TlNpSnBr6 in P-31c / r2SCAN+U / average volume of thallium atoms by Bader partitioning: 35.0 Å³ / average volume of neptunium atoms by Bader partitioning: 22.4 Å³ / average volume of tin atoms by Bader partitioning: 23.8 Å³ / average volume of bromine atoms by Bader partitioning: 43.1 Å³
Al5 Co4 Rh1 in P4/mmm / r²SCAN / nearest-neighbour bond length d(Co–Al): 2.46 angstrom / nearest-neighbour bond length d(Rh–Al): 2.56 angstrom
Ge5 Te6 in R$\bar{3}$m / r2SCAN+rVV10 / real part of the relative permittivity at 633 nm: 16 / ε″(633 nm): 44
Rh2 Sc1 Ta1 in P4/mmm / r²SCAN / DOS(E$_F$): 0.83 per eV per atom
Nb1 S8 Ta1 W2 in Pmm2 / r2SCAN+rVV10 / intraband plasma frequency: 2.11 eV / rms band velocity at the Fermi level: 3.00 ×10⁵ m/s / product of resistivity and mean free path: 33.8 ×10⁻¹⁶ Ω m² / minimum plasma frequency: 0.45 eV / maximum plasma energy ħω_p: 2.92 eV / figure of merit ρλ along the optimal transport axis: 17.5 ×10⁻¹⁶ Ω m²
ordered Hf$_{0.25}$Zr$_{0.75}$N in R$\bar{3}$m / r²SCAN / Hf 5d PDOS per atom integrated over occupied states: 2.3 / DOS-weighted average of E − E$_F$ over occupied Hf 5d states: -4.85 eV / Zr 4d PDOS per atom integrated over occupied states: 2.5 / DOS-weighted average of E − E$_F$ over occupied Zr 4d states: -4.25 eV / N 2p PDOS per atom integrated over occupied states: 4.1 / DOS-weighted average of E − E$_F$ over occupied N 2p states: -5.48 eV
Pd4 Sn3 Sr4 in C2/c / r²SCAN / intraband plasma frequency: 2.34 eV / rms band velocity at the Fermi level: 3.60 ×10⁵ m/s / product of resistivity and mean free path: 35.3 ×10⁻¹⁶ Ω m² / minimum plasma frequency: 2.09 eV / maximum plasma energy ħω_p: 2.75 eV / figure of merit ρλ along the optimal transport axis: 26.5 ×10⁻¹⁶ Ω m²
Cr2 Rh9 Ru1 in P4/mmm / r²SCAN / V/N: 14 A^3/atom
ZrO2 in Pca21 / HSE06 / calculated band gap: 5.5 eV [measured: ZrO2 (phase not stated): band gap = 5.8 eV]
FrCuS in Cmcm / r2SCAN+rVV10 / principal component of the electric field gradient at the sulfur site: -4.79 ×10²¹ V/m² / EFG asymmetry parameter η at the S site: 0.70 / abs(C$_Q$) for S: 8.03 MHz / highest ν$_{NQR}$(S): 4.33 MHz
Cu1 Y1 Zr1 in C2/m / r²SCAN / absorptive part of the interband relative permittivity at 3 eV: 10 / absorptive part of the interband relative permittivity at 5 eV: 6.2
Ge2 Mo1 Sc2 in P4/mbm / r²SCAN / calculated band gap: 0.0 eV